{"formula": "bare Ti(0001)", "case": "surface Ti atom (bonded to 9 Ti, and to Cl of the adsorbate; 0.1 Å below the adsorbate-free surface's top heavy atom; one of 4 alike) beside reacted HfCl4 (split into Cl2Hf (on Ti) and 2 × Cl (on Ti)), coverage 0.84 per nm²", "xc": "PBEsol ΔSCF on r²SCAN+rVV10 geometries", "remark": "its lab check passed, but had no case like this; other products may be lower", "core-level Ti 2p3/2 binding energy (from the Fermi level, calibrated to one measured line) [eV]": 453.73, "core-level Ti 2p3/2 binding-energy shift (relative to the substrate's own line) [eV]": 0.00}
{"formula": "Al₂O₃(0001) (α phase, clean surface)", "case": "Ti atom (bonded to 4 F, and to 3 O of the surface) of intact adsorbed TiF4, coverage 0.73 per nm²", "xc": "r²SCAN ΔSCF on r²SCAN+rVV10 geometries", "remark": "its lab check passed, but had no case like this; partly dissociated, with a bond stretched by over 18%; its calibration, in a metal, may not carry over; less sure, as electrons probably drifted into a level that the hole pulls down; less sure for a transition metal in a compound", "core-level Ti 2p3/2 binding energy (from the vacuum level of the adsorbate-free surface, calibrated to one measured line) [eV]": 464.46}
{"formula": "orthorhombic Hf0.5Zr0.5O2 between TiN(111) electrodes", "case": "Ti atom (bonded to 2 O at 1.97 to 2.21 Å, 3 N at 1.99 to 2.10 Å and 1 F at 2.22 Å; bonded to the added F; in the electrode's outer plane that the polarization points towards) at interstitial F (1.1 Å outside the electrode's outer plane that the polarization points towards) in a stack", "xc": "LAK ΔSCF on r²SCAN geometries", "remark": "atoms' shifts narrowly missed their lab check; one small model of the interface; the stack's own moments are left out", "core-level Ti 2p3/2 binding energy (from the Fermi level, calibrated to one measured line) [eV]": 454.74, "core-level Ti 2p binding-energy shift (relative to the mean line inside the electrode without the defect) [eV]": -0.25}